{"compound": "C replacing O, with added H, close to the interface of the a-SiO2/a-InGaZnO4 heterostructure, model no. 2", "system": "at a depth of 3.4 Å in amorphous InGaZnO4 from interface 2", "method": "DFT (r2SCAN)", "remark": "one site in one model; one charge is only metastable; the glass itself may hold the carrier; includes a wider rearrangement of the stack; the same calculation in HSE06 missed its lab check", "transition level above valence band of amorphous InGaZnO4 (+3/+2) [eV]": 1.53, "transition level above valence band of amorphous InGaZnO4 (+1/0) [eV]": 1.56}
{"compound": "complex of a Ga vacancy and 2 added H near the a-Al2O3/a-InGaZnO4 interface", "system": "at a depth of 2.2 Å in amorphous InGaZnO4 from interface 1", "method": "HISS", "remark": "one site in one model; a metastable level in HSE06; the glass itself may hold the carrier; includes a wider rearrangement of the stack; a broken-symmetry spin state; the same calculation in HSE06 missed its lab check", "transition level above valence band of amorphous InGaZnO4 (+4/+3) [eV]": 0.76}